Computed values

compound & case & theory & remark & atoms-in-molecules (AIM) charge of the reacting Cu atom at the transition state [e] & atoms-in-molecules (AIM) charge of the reacting Ru atom at the transition state [e] & atoms-in-molecules (AIM) charge of the reacting C atom at the transition state [e] \\
\hline
clean Cu(111) & reaction Ru(tmm)(CO)3 → Ru(tmm)(CO)2* + CO* (Ru(tmm)(CO)3 = tricarbonyl(trimethylenemethane)ruthenium) at a full inhibitor layer of CF3COOH (bound by CF3COOH → C2O2F3* + ½ H2; 6.1 per nm²), less one molecule per cell,, surface cell area 1.48 nm² & r2SCAN+rVV10 & a surface atom is drawn up, over an unknown barrier; an unconfirmed saddle; the inhibitors move aside, over an unknown barrier & 0.79 & 0.77 & 1.00 \\